Relaxed structures from a DFT study of F on N's site at the threading mixed (a+c) dislocation in GaN (P63mc)

They can include metastable forms and reference structures, such as a clean host or a free molecule. Learned potentials proposed many of the starting structures, and made any amorphous part.

The defect in the dipole's cell (FGa336N335), relaxed in r2SCAN:
672
Lattice="19.2073 -19.3712 2.4399 18.9034 19.3712 -3.2153 0 0 10.3674" pbc="T T T"
N 21.718 9.214 -1.766
N 16.971 11.999 -1.824
N 23.35 11.993 -1.777
N 20.187 11.984 -1.729
N 15.555 14.877 -1.695
Ga 13.705 10.127 -1.557
N 18.78 14.771 -1.601
N 21.954 14.762 -1.605
Ga 28.042 7.446 -1.506
Ga 26.455 10.16 -1.366
N 20.658 17.541 -1.387
N 17.49 17.585 -1.36
Ga 16.908 10.121 -1.254
Ga 24.915 7.423 -1.2
Ga 23.307 10.157 -1.169
Ga 24.95 12.914 -1.171
Ga 15.385 12.99 -1.248
Ga 26.618 4.715 -1.133
Ga 18.551 7.351 -1.136
Ga 21.76 7.387 -1.082
Ga 20.126 10.132 -1.131
Ga 18.601 12.903 -1.084
Ga 21.793 12.907 -1.063
Ga 20.331 4.614 -0.919
Ga 23.505 4.65 -0.947
Ga 17.217 15.71 -0.917
Ga 20.403 15.677 -0.893
Ga 28.586 2.089 -0.806
Ga 22.285 1.87 -0.652
Ga 25.437 1.925 -0.719
Ga 19.117 18.46 -0.655
Ga 35.347 0.979 -0.568
Ga 32.205 1.253 -0.574
Ga 19.129 1.826 -0.637
Ga 30.296 -0.514 -0.485
Ga 27.282 -0.761 -0.395
N 32.568 4.779 -0.362
N 7.081 4.637 -0.279
Ga 12.849 0.541 -0.128
Ga 34.169 3.781 -0.091
N 10.356 4.575 -0.114
N 8.853 7.382 -0.077
Ga 29.045 -3.361 0.044
Ga 9.888 0.843 0.036
Ga 3.581 0.922 0.077
Ga 6.742 0.914 0.053
N 10.503 10.174 0.065
N 12.119 7.319 0.212
Ga 16.774 -3.799 0.307
Ga 5.447 3.695 0.273
Ga 8.657 3.665 0.334
N 29.554 4.796 0.268
N 13.721 4.406 0.402
Ga 7.203 6.463 0.448
N 27.981 7.468 0.433
N 13.748 10.145 0.414
Ga 11.929 3.575 0.557
Ga 10.426 6.411 0.633
N 15.337 7.273 0.591
N 26.41 10.182 0.578
N 12.199 -4.774 0.725
Ga 31.188 4.077 0.726
N 24.893 7.416 0.745
N 16.931 10.118 0.711
N 15.415 12.98 0.717
Ga 15.389 -6.589 0.828
Ga 31.285 -6.61 0.817
N 26.593 4.689 0.809
N 18.57 7.329 0.827
N 20.127 10.131 0.826
N 23.286 10.165 0.781
N 24.907 12.946 0.778
N 10.642 -7.44 0.887
N 17.127 4.503 0.922
Ga 29.606 6.602 0.887
N 21.762 7.374 0.871
Ga 12.081 9.2 0.852
N 18.605 12.916 0.877
N 21.771 12.928 0.891
N 20.358 4.582 1.04
N 23.517 4.624 1.004
Ga 13.676 6.286 1.015
N 17.268 15.739 1.044
Ga 13.84 -9.272 1.073
N 33.531 -1.648 1.126
N 28.642 2.008 1.144
Ga 28.021 9.271 1.064
Ga 13.749 12.007 1.088
N 20.392 15.712 1.061
N 7.556 -7.39 1.244
Ga 13.839 -4.062 1.183
N 25.476 1.884 1.239
Ga 15.294 9.156 1.198
Ga 12.274 -6.586 1.335
N 9.232 -4.668 1.273
N 16.003 1.64 1.344
N 19.157 1.782 1.322
N 22.317 1.837 1.304
Ga 26.503 6.531 1.313
Ga 24.885 9.246 1.347
N 19.092 18.506 1.298
N 30.297 -0.529 1.434
N 35.377 1.046 1.384
N 32.243 1.332 1.36
Ga 28.194 3.835 1.402
Ga 16.958 6.395 1.405
Ga 18.523 9.195 1.418
Ga 16.965 11.974 1.388
Ga 10.692 -9.243 1.502
N 6.177 -4.609 1.511
N 27.324 -0.82 1.549
Ga 20.193 6.449 1.549
Ga 23.373 6.479 1.518
Ga 21.727 9.221 1.465
Ga 20.183 11.969 1.498
Ga 23.357 11.988 1.457
Ga 33.202 -3.522 1.588
N 11.205 -1.986 1.564
N 21.054 -0.962 1.636
N 24.204 -0.918 1.588
Ga 15.598 3.512 1.579
Ga 18.796 14.744 1.622
Ga 21.951 14.744 1.626
Ga 15.624 14.816 1.554
N 8.07 -1.849 1.694
N 14.756 -1.363 1.697
N 17.886 -1.055 1.709
Ga 18.806 3.653 1.736
Ga 25.13 3.738 1.67
Ga 9.168 -6.506 1.786
N 4.916 -1.83 1.782
Ga 35.178 -0.834 1.835
N 12.83 0.571 1.801
Ga 21.992 3.699 1.757
N 34.143 3.866 1.842
Ga 20.645 17.518 1.841
Ga 10.834 -3.823 1.853
N 22.974 -3.709 1.901
N 26.131 -3.67 1.9
N 29.258 -3.487 1.89
Ga 32.117 -0.6 1.94
Ga 17.486 17.55 1.858
N 19.841 -3.748 1.997
N 3.608 0.946 2.031
N 6.768 0.942 2.006
N 9.903 0.885 1.987
Ga 23.953 0.955 2.015
Ga 27.136 1.05 1.961
Ga 30.358 1.463 2.029
N 23.073 -14.726 2.133
N 24.787 -6.465 2.124
Ga 7.78 -3.708 2.145
Ga 17.66 0.832 2.092
Ga 20.792 0.913 2.058
N 19.905 -14.72 2.211
N 24.823 -11.973 2.244
N 23.255 -9.231 2.241
N 21.601 -6.49 2.163
N 16.753 -3.882 2.242
Ga 14.651 0.579 2.244
Ga 33.856 2.013 2.167
N 5.473 3.72 2.23
N 21.626 -11.983 2.27
N 26.472 -9.207 2.29
N 28.033 -6.41 2.251
Ga 4.656 -3.69 2.277
Ga 22.685 -1.837 2.346
Ga 25.844 -1.785 2.311
Ga 29.002 -1.651 2.286
N 8.69 3.701 2.296
N 16.784 -14.659 2.407
N 18.471 -11.971 2.439
N 20.082 -9.251 2.351
N 18.459 -6.54 2.359
Ga 19.534 -1.883 2.419
Ga 12.878 -1.4 2.404
Ga 9.714 -1.001 2.391
N 7.225 6.482 2.408
Ga 16.38 -2.035 2.523
Ga 3.372 -0.919 2.52
Ga 6.537 -0.928 2.467
N 11.964 3.601 2.516
N 31.065 3.762 2.54
Ga 19.622 -18.447 2.57
N 16.93 -9.259 2.618
Ga 24.6 -4.587 2.613
N 10.462 6.431 2.6
Ga 21.481 -15.682 2.744
N 31.349 -6.459 2.706
Ga 21.452 -4.625 2.66
Ga 27.844 -4.486 2.669
Ga 11.567 1.703 2.715
Ga 8.393 1.82 2.732
Ga 5.224 1.852 2.728
N 15.332 -11.939 2.761
Ga 23.215 -7.377 2.813
Ga 26.417 -7.33 2.847
N 15.331 -6.561 2.767
Ga 18.366 -4.686 2.843
Ga 2.061 1.852 2.763
N 29.543 6.538 2.824
N 12.113 9.198 2.825
Ga 18.342 -15.673 2.867
Ga 23.219 -12.909 2.854
Ga 21.686 -10.156 2.929
Ga 24.861 -10.129 2.893
Ga 20.072 -7.414 2.935
Ga 7.1 4.611 2.944
Ga 32.672 4.683 2.886
Ga 20.06 -12.919 2.951
Ga 28.065 -10.131 3.015
N 13.783 -9.242 3.013
N 13.72 -3.776 3
N 13.735 6.3 2.993
N 27.971 9.24 3.005
N 13.734 12.066 3.049
Ga 18.544 -10.165 3.118
Ga 29.635 -7.311 3.122
Ga 10.361 4.533 3.099
Ga 8.84 7.369 3.142
Ga 16.936 -12.887 3.191
N 12.202 -11.898 3.206
Ga 16.958 -7.443 3.229
Ga 31.602 -4.466 3.171
N 15.312 9.172 3.17
N 12.212 -6.528 3.274
Ga 15.307 -4.723 3.323
N 28.098 3.736 3.342
N 26.448 6.484 3.257
N 24.856 9.229 3.293
Ga 10.465 10.169 3.286
N 10.636 -9.209 3.443
N 16.98 6.381 3.371
Ga 12.079 7.299 3.42
N 18.534 9.193 3.379
N 21.719 9.212 3.419
N 16.979 11.99 3.356
N 23.352 11.991 3.407
Ga 15.408 -10.146 3.451
N 15.536 3.523 3.517
Ga 29.696 4.743 3.514
N 20.182 6.426 3.506
N 23.339 6.446 3.468
N 20.191 11.979 3.456
N 15.641 14.823 3.526
Ga 13.829 -12.806 3.605
N 33.419 -3.431 3.556
N 25.068 3.68 3.616
Ga 13.756 4.42 3.637
Ga 13.676 10.166 3.629
N 18.81 14.761 3.586
N 21.965 14.758 3.58
Ga 13.835 -7.448 3.67
N 9.109 -6.464 3.729
N 18.764 3.623 3.694
N 21.943 3.656 3.711
Ga 28.042 7.446 3.678
N 10.739 -3.737 3.787
N 35.185 -0.765 3.785
Ga 15.297 7.291 3.802
Ga 26.455 10.16 3.818
N 20.667 17.538 3.799
N 17.503 17.579 3.825
Ga 12.264 -10.111 3.873
N 32.131 -0.583 3.877
N 27.084 0.977 3.921
Ga 16.905 10.114 3.927
Ga 15.37 12.935 3.928
Ga 12.35 -4.729 3.971
N 17.613 0.791 4.042
N 20.742 0.863 4.011
N 23.896 0.9 3.971
N 30.299 1.334 3.967
Ga 18.551 7.349 4.048
Ga 24.916 7.421 3.984
Ga 23.308 10.155 4.016
Ga 24.951 12.913 4.013
Ga 10.71 -7.42 4.132
N 7.716 -3.657 4.09
N 33.857 2.094 4.118
Ga 17.081 4.557 4.135
Ga 26.62 4.711 4.051
Ga 21.761 7.385 4.102
Ga 20.127 10.129 4.054
Ga 18.603 12.894 4.101
Ga 21.795 12.904 4.121
N 4.613 -3.648 4.228
N 28.975 -1.764 4.247
N 14.614 0.551 4.176
Ga 23.509 4.646 4.237
N 22.642 -1.888 4.301
N 25.809 -1.841 4.269
Ga 33.56 -1.695 4.344
N 12.824 -1.323 4.339
N 9.656 -0.947 4.35
Ga 20.333 4.613 4.265
Ga 17.283 15.704 4.293
Ga 20.419 15.674 4.296
N 19.486 -1.937 4.373
N 6.483 -0.879 4.422
Ga 28.599 2.075 4.38
N 19.648 -18.414 4.524
Ga 7.585 -7.39 4.485
Ga 9.265 -4.693 4.518
N 16.379 -2.114 4.473
N 3.33 -0.875 4.473
Ga 19.133 1.826 4.547
Ga 22.292 1.867 4.531
Ga 25.453 1.911 4.466
Ga 19.128 18.461 4.528
N 21.407 -4.667 4.611
N 24.583 -4.625 4.571
N 27.826 -4.556 4.648
Ga 35.374 1.001 4.609
Ga 32.218 1.25 4.601
Ga 15.982 1.717 4.566
N 21.499 -15.658 4.697
Ga 6.177 -4.625 4.748
Ga 30.34 -0.545 4.681
N 11.504 1.79 4.673
N 2.02 1.895 4.716
N 5.184 1.894 4.682
N 8.355 1.87 4.688
N 18.349 -15.635 4.814
N 23.227 -12.893 4.808
N 24.865 -10.129 4.85
N 23.192 -7.394 4.767
N 26.412 -7.354 4.811
N 18.291 -4.744 4.787
Ga 11.154 -2.072 4.799
Ga 24.199 -0.886 4.816
Ga 27.347 -0.816 4.783
N 32.572 4.785 4.822
N 20.052 -12.901 4.899
N 21.67 -10.154 4.879
N 20.026 -7.434 4.882
Ga 8.042 -1.882 4.921
Ga 14.729 -1.282 4.936
Ga 17.87 -0.993 4.931
Ga 21.039 -0.923 4.863
N 7.085 4.641 4.906
N 28.088 -10.132 4.98
N 31.108 -4.502 5.036
Ga 4.894 -1.852 5.012
N 16.907 -12.863 5.132
N 18.508 -10.165 5.062
N 29.656 -7.345 5.071
Ga 22.969 -3.675 5.129
Ga 26.155 -3.632 5.116
Ga 12.851 0.541 5.055
Ga 34.173 3.788 5.092
N 10.358 4.578 5.07
N 8.858 7.393 5.11
N 16.889 -7.474 5.171
Ga 19.835 -3.709 5.231
Ga 29.429 -3.582 5.213
Ga 9.89 0.844 5.22
Ga 6.746 0.915 5.236
Ga 18.112 -17.495 5.286
Ga 24.773 -6.434 5.349
N 15.19 -4.815 5.259
Ga 3.588 0.924 5.261
N 10.513 10.203 5.261
Ga 19.959 -14.752 5.445
Ga 23.109 -14.751 5.363
N 15.352 -10.163 5.392
Ga 21.603 -6.463 5.395
N 12.119 7.328 5.396
N 13.761 -12.845 5.544
Ga 21.657 -11.991 5.504
Ga 24.832 -11.98 5.47
Ga 23.262 -9.218 5.471
Ga 26.457 -9.197 5.51
Ga 27.986 -6.384 5.459
Ga 16.778 -3.798 5.49
Ga 5.451 3.697 5.457
Ga 8.66 3.666 5.518
N 29.552 4.799 5.452
Ga 16.859 -14.707 5.648
Ga 20.109 -9.24 5.587
N 13.76 -7.483 5.61
Ga 18.482 -6.511 5.6
N 13.721 4.412 5.586
Ga 7.207 6.468 5.632
N 27.979 7.47 5.617
N 13.715 10.195 5.602
Ga 18.523 -11.987 5.678
Ga 11.931 3.578 5.741
N 12.201 -10.14 5.812
Ga 31.232 -6.311 5.761
Ga 10.428 6.416 5.816
N 15.328 7.29 5.774
N 26.408 10.183 5.762
Ga 16.977 -9.269 5.859
N 12.2 -4.775 5.909
Ga 31.19 4.088 5.904
N 24.892 7.417 5.929
N 16.922 10.129 5.892
N 15.377 12.975 5.894
Ga 15.398 -11.974 6.002
Ga 15.39 -6.589 6.012
N 26.593 4.688 5.993
N 18.567 7.334 6.01
Ga 12.079 9.209 6.034
N 20.12 10.137 6.01
N 23.283 10.167 5.966
N 24.901 12.947 5.962
N 10.643 -7.441 6.07
N 17.125 4.509 6.105
Ga 29.605 6.605 6.07
N 21.761 7.376 6.055
N 18.58 12.921 6.06
N 21.76 12.93 6.074
N 20.358 4.584 6.224
N 23.519 4.623 6.188
Ga 13.675 6.293 6.198
Ga 28.019 9.272 6.248
Ga 13.679 12.088 6.221
N 17.142 15.732 6.237
N 20.345 15.709 6.249
Ga 13.84 -9.272 6.257
N 33.566 -1.585 6.311
N 28.65 2.005 6.332
Ga 12.271 -11.936 6.449
N 7.557 -7.391 6.427
Ga 13.84 -4.063 6.366
N 25.485 1.877 6.423
Ga 15.28 9.182 6.37
Ga 12.274 -6.586 6.519
N 9.233 -4.669 6.457
N 32.252 1.333 6.544
N 16.004 1.642 6.527
N 19.158 1.784 6.506
N 22.321 1.836 6.488
Ga 26.502 6.531 6.496
Ga 24.883 9.248 6.531
N 19.061 18.497 6.481
N 30.322 -0.54 6.609
N 35.39 1.057 6.571
Ga 28.195 3.834 6.584
Ga 16.953 6.403 6.586
Ga 18.515 9.201 6.601
Ga 21.722 9.225 6.649
Ga 16.94 11.984 6.576
Ga 23.349 11.991 6.641
Ga 10.692 -9.243 6.686
N 6.181 -4.61 6.695
Ga 33.494 -3.423 6.661
N 11.206 -1.986 6.748
N 27.352 -0.849 6.732
Ga 20.191 6.452 6.732
Ga 23.372 6.479 6.701
Ga 20.168 11.978 6.681
Ga 15.444 14.794 6.717
N 21.061 -0.961 6.819
N 24.218 -0.92 6.771
Ga 15.599 3.515 6.762
Ga 18.726 14.747 6.813
Ga 21.924 14.747 6.811
N 8.072 -1.85 6.878
N 14.758 -1.362 6.881
N 17.889 -1.054 6.892
Ga 18.805 3.655 6.919
Ga 21.992 3.7 6.94
Ga 25.133 3.735 6.851
Ga 9.169 -6.506 6.97
Ga 10.835 -3.823 7.036
N 4.92 -1.831 6.967
Ga 35.218 -0.805 7.031
N 12.831 0.571 6.984
N 34.144 3.87 7.026
Ga 20.623 17.518 7.026
N 22.995 -3.708 7.084
N 26.187 -3.667 7.078
Ga 32.129 -0.573 7.134
Ga 27.145 1.039 7.133
Ga 17.45 17.542 7.054
N 18.079 -17.437 7.239
N 19.849 -3.747 7.18
N 29.457 -3.56 7.217
N 3.612 0.946 7.216
N 6.77 0.942 7.19
N 9.904 0.885 7.171
Ga 20.794 0.913 7.241
Ga 23.956 0.954 7.198
Ga 30.367 1.48 7.211
N 23.077 -14.723 7.317
N 21.606 -6.488 7.346
N 24.796 -6.463 7.308
Ga 7.782 -3.708 7.33
Ga 17.661 0.833 7.275
N 19.911 -14.714 7.394
N 24.825 -11.971 7.428
N 23.259 -9.228 7.425
N 28.032 -6.41 7.43
N 16.756 -3.881 7.426
Ga 29.023 -1.647 7.437
Ga 14.652 0.58 7.427
Ga 33.861 2.019 7.35
N 5.475 3.721 7.414
N 21.629 -11.98 7.454
N 20.085 -9.248 7.534
N 26.475 -9.203 7.473
N 18.461 -6.539 7.543
Ga 4.661 -3.69 7.463
Ga 22.692 -1.837 7.528
Ga 25.851 -1.785 7.495
N 8.691 3.701 7.48
N 16.788 -14.654 7.591
N 18.473 -11.968 7.623
Ga 19.537 -1.882 7.602
Ga 12.88 -1.4 7.588
Ga 9.715 -1.001 7.575
N 7.228 6.485 7.591
Ga 16.382 -2.034 7.707
Ga 3.376 -0.919 7.705
Ga 6.539 -0.928 7.651
N 11.966 3.601 7.7
N 31.064 3.757 7.716
Ga 19.634 -18.441 7.751
N 16.931 -9.257 7.801
N 31.307 -6.276 7.771
Ga 21.462 -4.623 7.842
Ga 24.621 -4.586 7.787
Ga 27.837 -4.511 7.842
N 10.463 6.432 7.783
Ga 21.485 -15.679 7.928
N 15.334 -11.936 7.944
Ga 11.567 1.703 7.899
Ga 8.394 1.82 7.916
Ga 2.065 1.852 7.947
Ga 5.226 1.853 7.911
Ga 18.35 -15.664 8.05
Ga 23.221 -12.907 8.038
Ga 23.219 -7.373 7.997
Ga 26.421 -7.331 8.035
N 15.332 -6.559 7.951
Ga 18.371 -4.685 8.026
Ga 31.149 -4.347 8.046
N 29.544 6.537 8.008
N 12.12 9.197 8.011
Ga 20.063 -12.915 8.134
Ga 21.688 -10.153 8.112
Ga 24.863 -10.127 8.076
Ga 20.075 -7.412 8.119
Ga 7.101 4.612 8.128
Ga 32.671 4.681 8.07
Ga 28.071 -10.115 8.194
N 13.783 -9.241 8.197
Ga 29.669 -7.264 8.244
N 13.721 -3.775 8.183
N 13.737 6.299 8.176
N 27.971 9.241 8.188
N 13.76 12.051 8.207
Ga 18.546 -10.163 8.301
Ga 10.362 4.532 8.283
Ga 8.842 7.37 8.326
N 15.328 9.163 8.343
Ga 16.938 -12.883 8.375
N 12.202 -11.896 8.389
Ga 16.959 -7.441 8.413
N 26.447 6.487 8.44
N 12.211 -6.527 8.458
Ga 15.309 -4.721 8.506
N 33.027 -3.577 8.513
N 28.096 3.743 8.523
N 24.856 9.23 8.477
Ga 10.463 10.154 8.467
Ga 15.409 -10.144 8.635
N 10.635 -9.208 8.627
N 16.983 6.379 8.552
Ga 12.079 7.293 8.607
N 18.533 9.196 8.562
N 15.536 3.523 8.7
Ga 29.698 4.743 8.698
N 20.181 6.428 8.689
N 23.338 6.449 8.651
Ga 13.83 -12.801 8.789
N 25.063 3.687 8.797
Ga 13.755 4.417 8.82
Ga 13.835 -7.447 8.854
N 9.107 -6.463 8.913
N 18.763 3.623 8.877
N 21.941 3.658 8.893
N 10.736 -3.737 8.971
N 35.113 -0.821 8.974
Ga 15.303 7.283 8.986
Ga 12.264 -10.109 9.057
N 32.081 -0.59 9.066
N 27.063 0.998 9.092
N 30.287 1.346 9.148
Ga 12.349 -4.728 9.155
N 17.61 0.792 9.225
N 20.736 0.864 9.194
N 23.887 0.904 9.153
Ga 10.709 -7.418 9.315
N 7.709 -3.657 9.275
N 33.845 2.084 9.297
Ga 17.082 4.555 9.319
N 4.596 -3.649 9.413
N 28.901 -1.687 9.386
N 14.612 0.552 9.36
N 22.626 -1.889 9.481
N 25.779 -1.837 9.45
N 12.822 -1.323 9.522
N 9.653 -0.948 9.534
N 19.479 -1.938 9.556
Ga 33.456 -1.735 9.55
N 6.476 -0.881 9.606
N 19.654 -18.413 9.708
Ga 7.581 -7.388 9.669
Ga 9.261 -4.692 9.702
N 24.54 -4.635 9.741
N 16.375 -2.115 9.656
N 3.315 -0.879 9.658
N 21.391 -4.671 9.791
N 27.712 -4.569 9.787
Ga 15.98 1.717 9.75
N 21.501 -15.657 9.881
Ga 6.166 -4.623 9.932
F 30.63 -4.369 9.884
N 11.502 1.789 9.856
N 2.01 1.89 9.9
N 5.179 1.892 9.865
N 8.352 1.868 9.871
N 18.352 -15.631 9.999
N 23.229 -12.892 9.991
N 24.867 -10.127 10.033
N 23.192 -7.397 9.951
N 26.425 -7.352 10
N 18.285 -4.746 9.969
Ga 11.152 -2.072 9.982
Ga 21.029 -0.922 10.047
Ga 24.174 -0.88 10.002
N 20.053 -12.9 10.083
N 21.67 -10.155 10.063
N 20.025 -7.436 10.065
Ga 8.037 -1.882 10.105
Ga 14.727 -1.282 10.119
Ga 17.865 -0.993 10.115
N 18.508 -10.165 10.245
N 28.092 -10.122 10.159
N 29.711 -7.294 10.244
Ga 4.884 -1.852 10.196
N 16.907 -12.862 10.316
Ga 22.943 -3.676 10.315
Ga 26.069 -3.631 10.313
N 16.887 -7.475 10.355
N 15.187 -4.815 10.443
Ga 19.826 -3.709 10.415
Ga 18.122 -17.488 10.473
Ga 23.111 -14.75 10.547
Ga 24.77 -6.437 10.534
Ga 19.961 -14.75 10.63
N 15.351 -10.164 10.575
Ga 21.601 -6.464 10.579
N 13.76 -12.847 10.729
Ga 21.657 -11.991 10.688
Ga 24.833 -11.979 10.654
Ga 23.261 -9.22 10.655
Ga 26.456 -9.195 10.698
Ga 27.99 -6.364 10.658
Ga 16.86 -14.705 10.832
Ga 20.109 -9.241 10.771
N 13.759 -7.483 10.793
Ga 18.48 -6.512 10.784
Ga 18.523 -11.987 10.862
N 12.2 -10.14 10.996
Ga 16.977 -9.269 11.043
Ga 15.397 -11.975 11.187
Ga 12.271 -11.935 11.633
N 18.058 -17.455 12.424
